First-principles data

formula; case; method; remark; E_seg relative to a substitutional site in bulk Al2O3 (negative if bound) [eV]
Y substituting for Al at the (10-14) twin boundary in corundum Al2O3; substituting on the most compressed Al site, charge 0, one solute atom per 0.67 nm²; DFT (r2SCAN); not checked against measurements; 0.47